Relaxed structures from a DFT study of these cases:
- tetrakis(dimethylamido)hafnium adsorbed on a full inhibitor layer of 3-hexyne (bound by hexyne + H* → C6H11*; 3.1 per nm²) on TiN(111), with a full layer of O in the places of the next N, and H on one O in three
- the reaction O-H* + Hf(NMe2)4 → O-Hf(NMe2)3* + HNMe2 (Hf(NMe2)4 = tetrakis(dimethylamido)hafnium) at a full inhibitor layer of 3-hexyne (bound by hexyne + H* → C6H11*; 3.1 per nm²) on TiN(111), with a full layer of O in the places of the next N, and H on one O in three
- the reaction O-[C6H11]* + Hf(NMe2)4 → O-Hf(NMe2)3* + [C6H11]NMe2 (Hf(NMe2)4 = tetrakis(dimethylamido)hafnium) at a full inhibitor layer of 3-hexyne (bound by hexyne + H* → C6H11*; 3.1 per nm²) on TiN(111), with a full layer of O in the places of the next N, and H on one O in three
- tetrakis(dimethylamido)hafnium adsorbed on a full inhibitor layer of 3-hexyne (bound by hexyne + H* → C6H11*; 3.1 per nm²), less one molecule per cell, on TiN(111), with a full layer of O in the places of the next N, and H on one O in three
- the reaction O-H* + Hf(NMe2)4 → O-Hf(NMe2)3* + HNMe2 (Hf(NMe2)4 = tetrakis(dimethylamido)hafnium) at a full inhibitor layer of 3-hexyne (bound by hexyne + H* → C6H11*; 3.1 per nm²), less one molecule per cell, on TiN(111), with a full layer of O in the places of the next N, and H on one O in three
- the reaction O-[C6H11]* + Hf(NMe2)4 → O-Hf(NMe2)3* + [C6H11]NMe2 (Hf(NMe2)4 = tetrakis(dimethylamido)hafnium) at a full inhibitor layer of 3-hexyne (bound by hexyne + H* → C6H11*; 3.1 per nm²), less one molecule per cell, on TiN(111), with a full layer of O in the places of the next N, and H on one O in three

They can include metastable forms and reference structures, such as a clean host or a free molecule. Learned potentials proposed many of the starting structures, and made any amorphous part.

A slab (C38H81HfN67O42Ti84), relaxed in r2SCAN+rVV10 with the first 84 atoms held:
313
Lattice="13.6884 0 0 -6.8442 11.8545 0 0 0 32.5" pbc="T T F"
O 4.563 0 6
O 1.629 0.565 6
O 12.385 1.129 6
O 9.452 1.694 6
O 6.518 2.258 6
O 3.585 2.823 6
O 0.652 3.387 6
O -2.281 3.952 6
O 8.474 4.516 6
O 5.541 5.081 6
O 2.607 5.645 6
O -0.326 6.21 6
O -3.259 6.774 6
O 7.496 7.339 6
O 4.563 7.903 6
O 1.63 8.467 6
O -1.304 9.032 6
O -4.237 9.597 6
O 6.518 10.161 6
O 3.585 10.726 6
O 0.652 11.29 6
Ti 9.126 0 6.95
Ti 6.192 0.565 6.95
Ti 3.259 1.129 6.95
Ti 0.326 1.694 6.95
Ti 11.081 2.258 6.95
Ti 8.148 2.823 6.95
Ti 5.215 3.387 6.95
Ti 2.281 3.952 6.95
Ti -0.652 4.516 6.95
Ti 10.103 5.081 6.95
Ti 7.17 5.645 6.95
Ti 4.237 6.21 6.95
Ti 1.304 6.774 6.95
Ti -1.63 7.339 6.95
Ti -4.563 7.903 6.95
Ti 6.192 8.467 6.95
Ti 3.259 9.032 6.95
Ti 0.326 9.597 6.95
Ti -2.607 10.161 6.95
Ti -5.541 10.726 6.95
Ti 5.215 11.29 6.95
N 0 0 8.17
N 10.755 0.565 8.17
N 7.822 1.129 8.17
N 4.889 1.694 8.17
N 1.956 2.258 8.17
N -0.978 2.823 8.17
N 9.777 3.387 8.17
N 6.844 3.952 8.17
N 3.911 4.516 8.17
N 0.978 5.081 8.17
N -1.956 5.645 8.17
N 8.8 6.21 8.17
N 5.866 6.774 8.17
N 2.933 7.339 8.17
N 0 7.903 8.17
N -2.933 8.467 8.17
N 7.822 9.032 8.17
N 4.889 9.597 8.17
N 1.956 10.161 8.17
N -0.978 10.726 8.17
N -3.911 11.29 8.17
Ti 4.563 0 9.389
Ti 1.629 0.565 9.389
Ti 12.385 1.129 9.389
Ti 9.452 1.694 9.389
Ti 6.518 2.258 9.389
Ti 3.585 2.823 9.389
Ti 0.652 3.387 9.389
Ti -2.281 3.952 9.389
Ti 8.474 4.516 9.389
Ti 5.541 5.081 9.389
Ti 2.607 5.645 9.389
Ti -0.326 6.21 9.389
Ti -3.259 6.774 9.389
Ti 7.496 7.339 9.389
Ti 4.563 7.903 9.389
Ti 1.63 8.467 9.389
Ti -1.304 9.032 9.389
Ti -4.237 9.597 9.389
Ti 6.518 10.161 9.389
Ti 3.585 10.726 9.389
Ti 0.652 11.29 9.389
N 9.127 0.002 10.609
N 6.188 0.559 10.613
N 3.261 1.127 10.619
N 0.33 1.697 10.616
N 11.083 2.259 10.612
N 8.151 2.815 10.614
N 5.225 3.379 10.611
N 2.288 3.952 10.616
N -0.653 4.518 10.611
N 10.104 5.085 10.611
N 7.173 5.643 10.617
N 4.235 6.206 10.609
N 1.304 6.774 10.613
N -1.623 7.337 10.611
N -4.56 7.901 10.614
N 6.196 8.467 10.609
N 3.261 9.033 10.616
N 0.325 9.599 10.62
N -2.608 10.158 10.617
N -5.532 10.723 10.608
N 5.218 11.294 10.613
Ti 10.755 0.556 11.823
Ti 7.805 1.118 11.839
Ti 1.96 2.255 11.831
Ti -0.971 2.835 11.849
Ti 9.775 3.405 11.837
Ti 6.86 3.951 11.823
Ti 3.934 4.498 11.842
Ti 0.975 5.068 11.832
Ti -1.961 5.646 11.816
Ti 8.808 6.198 11.848
Ti 5.868 6.779 11.836
Ti 2.945 7.341 11.826
Ti 7.817 9.034 11.84
Ti 4.901 9.6 11.819
Ti 1.961 10.167 11.842
Ti -0.988 10.722 11.831
Ti -6.818 11.851 11.838
Ti 4.894 1.688 11.866
Ti -0.002 7.902 11.853
Ti -2.924 8.456 11.855
Ti -3.9 11.291 11.854
N 12.38 1.136 13.047
N 1.641 0.567 13.079
N 9.46 1.688 13.054
N 6.524 2.266 13.07
N 3.584 2.833 13.058
N 0.672 3.376 13.07
N -2.27 3.939 13.058
N 8.47 4.511 13.07
N 5.534 5.079 13.052
N 2.607 5.653 13.056
N -0.322 6.2 13.066
N -3.259 6.768 13.074
N 7.508 7.341 13.059
N 4.565 7.911 13.068
N 1.63 8.454 13.061
N -1.289 9.032 13.063
N -4.234 9.609 13.062
N 6.503 10.152 13.057
N 3.58 10.72 13.063
N 0.653 11.285 13.074
N -2.267 11.845 13.084
Ti 3.303 1.163 14.211
Ti 8.189 2.789 14.241
Ti -0.615 4.489 14.242
Ti 10.121 5.032 14.201
Ti 7.118 5.662 14.198
Ti -1.626 7.366 14.243
Ti -2.59 10.105 14.233
Ti -5.612 10.701 14.245
Ti 5.214 11.323 14.22
Ti 6.205 0.599 14.266
Ti 0.29 1.678 14.253
Ti 11.085 2.268 14.324
Ti 5.183 3.368 14.26
Ti 2.3 3.996 14.258
Ti 4.235 6.212 14.297
Ti 1.304 6.778 14.333
Ti -4.545 7.98 14.255
Ti 6.226 8.438 14.261
Ti 3.213 9.021 14.254
Ti 0.358 9.577 14.265
Ti 2.276 11.852 14.314
O 10.743 0.583 15.225
O 7.836 1.108 15.242
O -0.975 2.807 15.243
O 3.939 4.536 15.235
O 0.992 5.085 15.238
O 5.856 6.776 15.228
O 2.938 7.324 15.25
O 0.011 7.869 15.232
O 6.839 11.84 15.213
O 4.896 1.706 15.256
O 9.79 3.388 15.252
O 8.784 6.192 15.348
O -2.93 8.462 15.255
O 7.827 9.03 15.26
O 1.974 10.173 15.251
O -3.908 11.288 15.373
O 1.981 2.263 15.526
O 6.874 3.997 15.516
O -1.946 5.617 15.509
O 4.889 9.632 15.497
O -0.978 10.688 15.565
H 8.77 6.051 16.309
H -3.877 11.362 16.341
H 6.669 1.939 16.946
C 2.113 2.085 16.924
C 6.931 4.038 16.918
C -2.021 5.627 16.917
H -3.393 7.198 16.937
C 4.914 9.649 16.913
H 5.327 11.749 16.867
H 0.652 0.604 16.956
H 3.93 3.211 16.98
H -0.273 4.419 16.997
H -1.202 8.487 16.955
C -1.145 10.606 16.97
H 5.042 0.726 17.119
H 6.668 6.122 17.098
H 4.74 7.571 17.061
H 1.286 9.076 17.134
H 9.122 2.186 17.155
H 2.075 4.889 17.226
H 11.453 2.862 17.448
H 2.847 11.411 17.414
C 1.362 1.17 17.545
C -2.856 6.472 17.531
C 7.061 2.712 17.596
C 3.078 2.994 17.618
C -1.095 4.704 17.649
C 6.855 5.184 17.609
C 4.846 8.506 17.597
C -0.847 9.283 17.602
C 4.976 10.999 17.566
C -1.595 11.665 17.658
C 8.478 2.333 18.018
C 0.61 9.02 17.984
C 2.414 4.294 18.073
C -1.746 3.447 18.227
C 3.642 11.446 18.159
H 0.695 8.018 18.413
H 5.722 10.961 18.362
H 10.568 0.619 18.517
H 3.464 2.462 18.491
H 6.413 2.735 18.474
H -0.649 5.279 18.47
H -1.447 9.225 18.512
H 8.451 1.399 18.579
H 8.934 3.1 18.646
H 3.119 4.893 18.648
H -0.974 2.824 18.687
H 1.549 4.073 18.703
H 0.953 9.74 18.729
H -6.032 10.594 18.702
H -4.298 10.854 18.742
H 8.811 7.713 18.884
C 1.397 0.821 18.997
H 11.203 3.694 18.992
C -3.02 6.597 19.018
H -3.451 8.721 19.02
H 3.348 10.811 18.998
C 6.943 5.204 19.113
C 4.893 8.42 19.09
C -1.819 11.679 19.147
H 3.183 7.075 19.19
C -5.242 11.171 19.189
H 4.229 0.542 19.365
H 10.23 5.683 19.437
H 7.342 6.172 19.428
H 5.678 7.708 19.369
C -3.901 7.791 19.37
H 0.449 1.114 19.464
H 2.169 1.376 19.533
H 7.664 4.461 19.458
H -2.041 6.696 19.506
H 5.183 9.375 19.534
H -2.193 10.709 19.486
H 5.202 3.983 19.596
H 4.874 5.708 19.551
H 2.808 8.735 19.608
C 3.567 7.96 19.703
H 6.572 1.207 19.832
C 5.615 4.964 19.836
H 0.238 11.377 19.805
C 6.24 0.185 20.01
H -5.222 10.898 20.247
H 1.185 5.626 20.291
H 11.719 1.46 20.438
H -4.065 7.876 20.446
H 5.755 11.787 20.493
H 2.521 3.508 20.695
H 9.345 4.193 20.847
H 3.684 7.716 20.762
H 5.749 5.018 20.919
H 5.986 0.096 21.068
C 12.007 0.633 21.101
H 9.847 2.546 21.248
C 0.763 5.477 21.294
H -0.243 5.908 21.293
H 11.082 0.109 21.391
C 9.746 3.556 21.65
C 2.04 3.482 21.682
N 0.719 4.078 21.667
H -3.099 6.121 21.897
H 1.986 2.436 21.999
H 1.382 6.064 21.991
N 11.008 4.055 22.143
N 12.75 1.119 22.244
H 8.981 3.529 22.442
H 2.712 4.01 22.379
Hf -0.888 3.14 22.507
H 7.064 11.23 22.535
C -2.816 5.398 22.676
C 13.224 0.043 23.082
H -1.873 5.742 23.116
H 10.108 5.448 23.467
H 5.552 11.273 23.453
H 0.07 0.442 23.946
H 1.387 4.272 24.437
N -0.498 3.369 24.482
H 11.299 2.529 24.868
C 0.636 3.95 25.16
C -1.535 2.956 25.406
H 1.111 3.233 25.847
H 0.346 4.825 25.762
H -1.911 3.799 26.006
H -1.174 2.189 26.108

A slab (C38H81HfN67O42Ti84), relaxed in r2SCAN+rVV10 with the first 84 atoms held:
313
Lattice="13.6884 0 0 -6.8442 11.8545 0 0 0 32.5" pbc="T T F"
O 4.563 0 6
O 1.629 0.565 6
O 12.385 1.129 6
O 9.452 1.694 6
O 6.518 2.258 6
O 3.585 2.823 6
O 0.652 3.387 6
O -2.281 3.952 6
O 8.474 4.516 6
O 5.541 5.081 6
O 2.607 5.645 6
O -0.326 6.21 6
O -3.259 6.774 6
O 7.496 7.339 6
O 4.563 7.903 6
O 1.63 8.467 6
O -1.304 9.032 6
O -4.237 9.597 6
O 6.518 10.161 6
O 3.585 10.726 6
O 0.652 11.29 6
Ti 9.126 0 6.95
Ti 6.192 0.565 6.95
Ti 3.259 1.129 6.95
Ti 0.326 1.694 6.95
Ti 11.081 2.258 6.95
Ti 8.148 2.823 6.95
Ti 5.215 3.387 6.95
Ti 2.281 3.952 6.95
Ti -0.652 4.516 6.95
Ti 10.103 5.081 6.95
Ti 7.17 5.645 6.95
Ti 4.237 6.21 6.95
Ti 1.304 6.774 6.95
Ti -1.63 7.339 6.95
Ti -4.563 7.903 6.95
Ti 6.192 8.467 6.95
Ti 3.259 9.032 6.95
Ti 0.326 9.597 6.95
Ti -2.607 10.161 6.95
Ti -5.541 10.726 6.95
Ti 5.215 11.29 6.95
N 0 0 8.17
N 10.755 0.565 8.17
N 7.822 1.129 8.17
N 4.889 1.694 8.17
N 1.956 2.258 8.17
N -0.978 2.823 8.17
N 9.777 3.387 8.17
N 6.844 3.952 8.17
N 3.911 4.516 8.17
N 0.978 5.081 8.17
N -1.956 5.645 8.17
N 8.8 6.21 8.17
N 5.866 6.774 8.17
N 2.933 7.339 8.17
N 0 7.903 8.17
N -2.933 8.467 8.17
N 7.822 9.032 8.17
N 4.889 9.597 8.17
N 1.956 10.161 8.17
N -0.978 10.726 8.17
N -3.911 11.29 8.17
Ti 4.563 0 9.389
Ti 1.629 0.565 9.389
Ti 12.385 1.129 9.389
Ti 9.452 1.694 9.389
Ti 6.518 2.258 9.389
Ti 3.585 2.823 9.389
Ti 0.652 3.387 9.389
Ti -2.281 3.952 9.389
Ti 8.474 4.516 9.389
Ti 5.541 5.081 9.389
Ti 2.607 5.645 9.389
Ti -0.326 6.21 9.389
Ti -3.259 6.774 9.389
Ti 7.496 7.339 9.389
Ti 4.563 7.903 9.389
Ti 1.63 8.467 9.389
Ti -1.304 9.032 9.389
Ti -4.237 9.597 9.389
Ti 6.518 10.161 9.389
Ti 3.585 10.726 9.389
Ti 0.652 11.29 9.389
N 9.127 0.002 10.61
N 6.188 0.559 10.613
N 3.261 1.128 10.62
N 0.33 1.697 10.616
N 11.083 2.259 10.612
N 8.151 2.816 10.615
N 5.224 3.379 10.611
N 2.288 3.952 10.616
N -0.652 4.517 10.612
N 10.103 5.085 10.612
N 7.173 5.643 10.617
N 4.235 6.206 10.61
N 1.304 6.774 10.614
N -1.623 7.338 10.612
N -4.56 7.901 10.614
N 6.197 8.467 10.61
N 3.261 9.032 10.616
N 0.325 9.599 10.619
N -2.608 10.158 10.617
N -5.533 10.722 10.61
N 5.218 11.294 10.613
Ti 10.755 0.557 11.822
Ti 7.806 1.119 11.84
Ti 1.959 2.254 11.83
Ti -0.971 2.835 11.849
Ti 9.776 3.403 11.837
Ti 6.859 3.95 11.823
Ti 3.935 4.496 11.844
Ti 0.976 5.068 11.833
Ti -1.961 5.646 11.815
Ti 8.809 6.197 11.848
Ti 5.868 6.78 11.837
Ti 2.946 7.341 11.827
Ti 7.818 9.033 11.84
Ti 4.902 9.599 11.818
Ti 1.96 10.167 11.843
Ti -0.987 10.722 11.829
Ti -6.817 11.852 11.84
Ti 4.894 1.689 11.868
Ti -0.002 7.902 11.853
Ti -2.925 8.456 11.855
Ti -3.9 11.292 11.854
N 12.38 1.136 13.048
N 1.641 0.567 13.08
N 9.461 1.687 13.055
N 6.524 2.269 13.072
N 3.583 2.832 13.061
N 0.673 3.375 13.071
N -2.269 3.939 13.057
N 8.47 4.511 13.07
N 5.534 5.078 13.053
N 2.607 5.653 13.057
N -0.321 6.2 13.066
N -3.259 6.767 13.074
N 7.508 7.34 13.061
N 4.565 7.911 13.068
N 1.63 8.452 13.061
N -1.29 9.033 13.063
N -4.235 9.61 13.064
N 6.503 10.152 13.057
N 3.58 10.72 13.062
N 0.652 11.286 13.074
N -2.266 11.845 13.085
Ti 3.303 1.163 14.213
Ti 8.192 2.789 14.24
Ti -0.615 4.489 14.239
Ti 10.121 5.03 14.2
Ti 7.117 5.662 14.199
Ti -1.625 7.366 14.24
Ti -2.592 10.106 14.232
Ti -5.615 10.7 14.246
Ti 5.211 11.321 14.222
Ti 6.206 0.602 14.265
Ti 0.289 1.679 14.252
Ti 11.085 2.266 14.322
Ti 5.182 3.369 14.263
Ti 2.301 3.998 14.264
Ti 4.235 6.213 14.294
Ti 1.306 6.778 14.333
Ti -4.545 7.98 14.256
Ti 6.224 8.438 14.261
Ti 3.215 9.021 14.252
Ti 0.36 9.577 14.261
Ti 2.276 11.852 14.314
O 10.744 0.581 15.228
O 7.838 1.108 15.243
O -0.974 2.807 15.242
O 3.938 4.536 15.239
O 0.994 5.085 15.241
O 5.856 6.776 15.228
O 2.937 7.324 15.249
O 0.012 7.869 15.228
O 1.974 10.173 15.25
O 6.836 11.838 15.211
O 4.897 1.706 15.258
O 9.791 3.388 15.251
O -2.93 8.463 15.254
O 7.826 9.03 15.261
O 8.786 6.192 15.35
O -3.908 11.288 15.374
O 1.978 2.265 15.531
O 6.875 3.992 15.516
O -1.948 5.619 15.503
O 4.885 9.633 15.502
O -0.977 10.695 15.556
H 8.764 6.051 16.311
H -3.873 11.353 16.342
H 0.605 0.635 16.936
C 2.098 2.08 16.929
C 6.946 4.039 16.917
C -2 5.636 16.911
H -1.207 8.496 16.927
C 4.9 9.64 16.918
H 5.334 11.737 16.89
H 6.722 1.932 16.975
H 3.931 3.176 16.986
H -0.252 4.425 16.962
H -3.384 7.199 16.958
H 4.694 7.564 17.047
C -1.135 10.612 16.961
H 5.07 0.738 17.126
H 6.651 6.119 17.082
H 1.29 9.109 17.12
H 9.154 2.144 17.152
H 2.091 4.87 17.3
H 11.448 2.899 17.43
C 1.32 1.18 17.538
C -2.824 6.481 17.542
H 2.874 11.478 17.46
C 7.109 2.723 17.607
C 3.085 2.959 17.632
C -1.063 4.712 17.625
C 6.86 5.189 17.599
C 4.811 8.492 17.591
C -0.847 9.283 17.581
C 4.986 10.983 17.587
C -1.572 11.671 17.657
C 8.54 2.379 18.017
C 0.608 9.007 17.96
C 2.457 4.262 18.127
C -1.715 3.456 18.204
C 3.667 11.441 18.206
H 0.694 7.985 18.339
H -0.598 5.288 18.434
H 5.744 10.926 18.371
H 3.476 2.401 18.487
H 6.474 2.749 18.494
H 9.017 3.205 18.546
H -1.45 9.219 18.487
H 10.631 0.586 18.627
H -0.946 2.804 18.625
H -5.939 10.544 18.56
H 8.534 1.508 18.672
H 3.194 4.846 18.677
H 0.942 9.688 18.744
H -4.227 10.904 18.694
H 1.617 4.05 18.793
C 1.345 0.784 18.978
H 11.262 3.698 18.996
C -2.92 6.63 19.033
H 8.875 7.696 19.043
H -3.407 8.741 18.99
H 3.348 10.768 19.004
C 6.986 5.233 19.1
C 4.856 8.389 19.084
C -5.207 11.14 19.111
C -1.78 11.676 19.149
H 3.155 7.032 19.178
H 4.275 0.542 19.383
H 0.362 0.99 19.423
H 7.747 4.528 19.441
H 7.354 6.223 19.384
H 5.643 7.676 19.353
C -3.794 7.816 19.421
H 10.372 5.72 19.501
H -1.918 6.766 19.464
H 5.145 9.339 19.538
H -2.157 10.706 19.485
H 2.068 1.365 19.555
H 4.919 5.68 19.603
H 2.768 8.688 19.602
H 5.299 3.965 19.657
C 3.533 7.918 19.694
H 6.624 1.189 19.829
H 0.284 11.358 19.771
C 5.691 4.962 19.87
C 6.292 0.166 19.998
H -5.214 10.813 20.154
H -3.838 7.935 20.504
H -0.809 8.808 20.477
H -0.826 5.065 20.689
H 9.668 3.86 20.845
H 0.939 5.051 20.841
H 3.651 7.674 20.753
H 5.863 5.034 20.947
H 0.007 3.548 21.021
H 6.055 0.06 21.06
H 0.213 7.484 21.058
C 0.011 4.625 21.252
H 8.556 6.009 21.445
C -0.388 8.34 21.38
H 11.023 3.299 21.841
H 0.299 9.077 21.827
C 10.071 3.833 21.871
H -2.725 9.556 21.868
N -1.423 7.937 22.305
N 10.241 5.161 22.417
C 8.99 5.888 22.448
H 9.368 3.235 22.471
N -0.132 4.882 22.67
C -2.218 9.073 22.72
H 9.13 6.892 22.866
H 8.24 5.376 23.071
Hf -1.73 6.055 23.066
H 1.911 4.65 23.151
H -1.599 9.845 23.204
H 0.932 3.188 23.345
H -2.986 8.775 23.44
C 0.92 4.282 23.455
H 0.781 4.513 24.512
N -1.958 6.3 25.067
H -0.319 7.619 25.089
H 10.047 5.096 25.386
C -1.06 7.193 25.773
C -2.97 5.751 25.943
H -1.601 8.032 26.237
H -3.575 6.544 26.41
H -0.514 6.673 26.573
H -2.524 5.165 26.759

A slab (C30H57N63O42Ti84), relaxed in r2SCAN+rVV10 with the first 84 atoms held:
276
Lattice="13.6884 0 0 -6.8442 11.8545 0 0 0 27.5" pbc="T T F"
O 4.563 0 6
O 1.629 0.565 6
O 12.385 1.129 6
O 9.452 1.694 6
O 6.518 2.258 6
O 3.585 2.823 6
O 0.652 3.387 6
O -2.281 3.952 6
O 8.474 4.516 6
O 5.541 5.081 6
O 2.607 5.645 6
O -0.326 6.21 6
O -3.259 6.774 6
O 7.496 7.339 6
O 4.563 7.903 6
O 1.63 8.467 6
O -1.304 9.032 6
O -4.237 9.597 6
O 6.518 10.161 6
O 3.585 10.726 6
O 0.652 11.29 6
Ti 9.126 0 6.95
Ti 6.192 0.565 6.95
Ti 3.259 1.129 6.95
Ti 0.326 1.694 6.95
Ti 11.081 2.258 6.95
Ti 8.148 2.823 6.95
Ti 5.215 3.387 6.95
Ti 2.281 3.952 6.95
Ti -0.652 4.516 6.95
Ti 10.103 5.081 6.95
Ti 7.17 5.645 6.95
Ti 4.237 6.21 6.95
Ti 1.304 6.774 6.95
Ti -1.63 7.339 6.95
Ti -4.563 7.903 6.95
Ti 6.192 8.467 6.95
Ti 3.259 9.032 6.95
Ti 0.326 9.597 6.95
Ti -2.607 10.161 6.95
Ti -5.541 10.726 6.95
Ti 5.215 11.29 6.95
N 0 0 8.169
N 10.755 0.565 8.169
N 7.822 1.129 8.169
N 4.889 1.694 8.169
N 1.956 2.258 8.169
N -0.978 2.823 8.169
N 9.777 3.387 8.169
N 6.844 3.952 8.169
N 3.911 4.516 8.169
N 0.978 5.081 8.169
N -1.956 5.645 8.169
N 8.8 6.21 8.169
N 5.866 6.774 8.169
N 2.933 7.339 8.169
N 0 7.903 8.169
N -2.933 8.467 8.169
N 7.822 9.032 8.169
N 4.889 9.597 8.169
N 1.956 10.161 8.169
N -0.978 10.726 8.169
N -3.911 11.29 8.169
Ti 4.563 0 9.389
Ti 1.629 0.565 9.389
Ti 12.385 1.129 9.389
Ti 9.452 1.694 9.389
Ti 6.518 2.258 9.389
Ti 3.585 2.823 9.389
Ti 0.652 3.387 9.389
Ti -2.281 3.952 9.389
Ti 8.474 4.516 9.389
Ti 5.541 5.081 9.389
Ti 2.607 5.645 9.389
Ti -0.326 6.21 9.389
Ti -3.259 6.774 9.389
Ti 7.496 7.339 9.389
Ti 4.563 7.903 9.389
Ti 1.63 8.467 9.389
Ti -1.304 9.032 9.389
Ti -4.237 9.597 9.389
Ti 6.518 10.161 9.389
Ti 3.585 10.726 9.389
Ti 0.652 11.29 9.389
N 9.126 0.002 10.609
N 6.187 0.559 10.613
N 3.261 1.127 10.619
N 0.33 1.697 10.615
N 11.084 2.259 10.611
N 8.151 2.815 10.614
N 5.224 3.379 10.61
N 2.288 3.953 10.617
N -0.652 4.517 10.611
N 10.103 5.085 10.611
N 7.173 5.643 10.617
N 4.235 6.206 10.609
N 1.304 6.775 10.613
N -1.623 7.338 10.611
N -4.56 7.901 10.613
N 6.197 8.466 10.609
N 3.261 9.032 10.616
N 0.325 9.599 10.619
N -2.609 10.158 10.617
N -5.533 10.722 10.608
N 5.218 11.294 10.613
Ti 10.754 0.557 11.821
Ti 7.805 1.118 11.839
Ti 1.959 2.255 11.829
Ti -0.971 2.835 11.848
Ti 9.776 3.404 11.836
Ti 6.858 3.949 11.821
Ti 3.935 4.497 11.844
Ti 0.976 5.069 11.834
Ti -1.961 5.646 11.814
Ti 8.809 6.198 11.847
Ti 5.868 6.78 11.837
Ti 2.945 7.341 11.827
Ti 7.818 9.033 11.84
Ti 4.902 9.599 11.817
Ti 1.959 10.167 11.842
Ti -0.988 10.721 11.829
Ti -6.816 11.852 11.838
Ti 4.893 1.689 11.868
Ti -0.002 7.901 11.854
Ti -2.924 8.456 11.854
Ti -3.901 11.292 11.853
N 12.38 1.135 13.045
N 1.642 0.568 13.08
N 9.46 1.688 13.053
N 6.524 2.267 13.071
N 3.582 2.833 13.061
N 0.673 3.376 13.07
N -2.269 3.94 13.056
N 8.47 4.511 13.069
N 5.535 5.078 13.053
N 2.607 5.653 13.058
N -0.322 6.2 13.066
N -3.258 6.767 13.073
N 7.508 7.34 13.058
N 4.564 7.91 13.069
N 1.63 8.453 13.061
N -1.29 9.032 13.063
N -4.234 9.609 13.062
N 6.504 10.153 13.055
N 3.58 10.72 13.061
N 0.65 11.285 13.074
N -2.268 11.845 13.084
Ti 3.302 1.165 14.214
Ti 0.289 1.68 14.249
Ti 8.191 2.789 14.239
Ti -0.615 4.49 14.242
Ti 10.123 5.03 14.199
Ti 7.118 5.664 14.198
Ti -1.625 7.366 14.242
Ti -2.591 10.104 14.232
Ti -5.614 10.699 14.244
Ti 5.212 11.322 14.218
Ti 6.204 0.6 14.266
Ti 11.084 2.265 14.318
Ti 5.182 3.369 14.261
Ti 2.299 3.998 14.264
Ti 4.235 6.212 14.297
Ti 1.306 6.779 14.333
Ti -4.546 7.979 14.253
Ti 6.225 8.439 14.258
Ti 3.214 9.022 14.253
Ti 0.358 9.577 14.264
Ti 2.275 11.852 14.311
O 10.743 0.581 15.224
O 7.837 1.108 15.24
O -0.975 2.807 15.24
O 9.791 3.388 15.249
O 3.938 4.536 15.239
O 0.992 5.086 15.242
O 5.857 6.776 15.228
O 0.011 7.869 15.231
O 6.836 11.838 15.207
O 4.896 1.705 15.258
O 8.785 6.192 15.346
O 2.939 7.325 15.25
O -2.93 8.462 15.254
O 7.827 9.03 15.26
O 1.974 10.174 15.25
O -3.91 11.288 15.373
O 1.976 2.268 15.53
O 6.876 3.996 15.515
O -1.945 5.62 15.509
O 4.888 9.636 15.498
O -0.981 10.689 15.565
H 8.773 6.048 16.307
H -3.875 11.351 16.341
H 0.606 0.632 16.921
C 2.092 2.082 16.929
C 6.946 4.037 16.916
C -2.02 5.626 16.917
H -3.389 7.199 16.939
H -1.198 8.49 16.943
C 4.915 9.648 16.913
H 5.328 11.75 16.88
H 6.679 1.936 16.95
H 3.92 3.185 16.991
H -0.272 4.418 16.992
H 4.738 7.57 17.048
C -1.145 10.606 16.969
H 5.044 0.728 17.125
H 9.125 2.143 17.148
H 6.69 6.121 17.097
H 1.291 9.118 17.138
H 2.05 4.857 17.311
H 11.42 2.876 17.4
H 2.869 11.462 17.447
C 1.316 1.175 17.53
C -2.854 6.47 17.533
C 7.077 2.711 17.595
C 3.074 2.962 17.637
C -1.1 4.692 17.641
C 6.882 5.183 17.607
C 4.849 8.501 17.589
C -0.848 9.281 17.596
C 4.987 10.994 17.578
C -1.593 11.664 17.66
C 8.495 2.332 18.013
C 0.609 9.021 17.98
C 2.443 4.264 18.135
C -1.761 3.427 18.19
C 3.663 11.44 18.194
H 0.703 8.005 18.37
H 5.744 10.947 18.364
H 3.467 2.404 18.49
H 6.433 2.74 18.476
H -0.659 5.255 18.472
H -1.451 9.214 18.503
H -5.947 10.532 18.495
H 10.614 0.589 18.608
H 8.468 1.422 18.613
H -0.998 2.774 18.62
H 8.967 3.118 18.603
H 3.189 4.862 18.656
H -4.237 10.881 18.669
H 1.624 4.054 18.828
H 0.938 9.716 18.754
H 8.824 7.738 18.863
C 1.338 0.76 18.964
H 11.199 3.659 18.968
C -3.034 6.583 19.02
H 3.353 10.768 18.996
C 6.988 5.208 19.111
C 4.903 8.403 19.081
H -3.424 8.716 19.057
C -5.224 11.113 19.072
H 3.201 7.047 19.183
C -1.808 11.674 19.151
H 5.693 7.693 19.35
H 4.23 0.523 19.376
H 0.357 0.966 19.412
H 10.191 5.674 19.421
H 7.377 6.183 19.415
C -3.9 7.788 19.376
H 2.064 1.329 19.55
H 7.724 4.477 19.453
H -2.06 6.662 19.521
H 5.19 9.356 19.53
H -2.163 10.698 19.491
H 5.261 3.974 19.619
H 4.922 5.697 19.569
H 2.817 8.704 19.6
C 3.581 7.933 19.695
H 6.56 1.229 19.826
C 5.671 4.96 19.849
H 0.26 11.412 19.784
C 6.252 0.2 20.003
H -5.253 10.765 20.107
H -4.086 7.853 20.449
H 3.7 7.693 20.754
H 5.815 5.019 20.931
H 6.013 0.102 21.064
